crystal; case; functional; remark; smallest-magnitude principal component of the carbon-13 HFC tensor [MHz]; middle principal component of the carbon-13 HFC tensor (ordered by magnitude) [MHz]; ¹³C hyperfine principal value Azz (largest in magnitude) [MHz]; part of the ¹³C hyperfine constant a_iso due to core-electron spin polarization [MHz]
4H-SiC; silicon-site chromium, 4H polytype, charge -2, spin 2, on the quasi-cubic site of Si, about C3v symmetry, nucleus: C with 4 Si at 1.86 to 1.90 Å, 4.78 Å from the atom with the most spin, mean of 6 alike; HSE06; -; 3.13; 3.18; 4.27; -0.15
diamond (C); fluorine on a lattice site, charge 0, spin 3/2, about C3v symmetry, nucleus: C with 4 C at 1.48 to 1.56 Å, 1.48 Å from the atom with the most spin, mean of 6 alike; HSE06; "a state with opposed spins is lower; not HSE06's ground state"; -8.86; -10.0; -10.7; 1.17